Computed values

Ru(0001) (clean surface), reaction Hf(NMe2)4 → Hf(NMe2)3* + NMe2* (Hf(NMe2)4 = tetrakis(dimethylamido)hafnium) at a full inhibitor layer of HCOOH (bound by HCOOH → CHO2* + ½ H2; 7.6 per nm²), less one molecule per cell,, 1.57 nm² supercell, gas pressure 10 Pa by transition-state theory on optB88-vdW//r²SCAN+rVV10 (remark: not checked against measurements; the inhibitors move aside, over an unknown barrier; with estimated vibrations) → log10 of the forward rate constant from the adsorbed state (s⁻¹) at 250 °C -3.7
the reaction CHCHCCHCHO* + O* → CHCHCCHCO* + OH* on Cu(111) by rev-vdW-DF2 → dTS(C-H), breaking bond 1.39 Å, H···O distance in the TS geometry (bond making) 1.31 Å, magnitude of the imaginary frequency at the transition state in the rigid-slab approximation 1546 cm^-1, net Bader charge of the adsorbate at the transition state -1.88 e, ZPVE correction to the forward barrier height -0.18 eV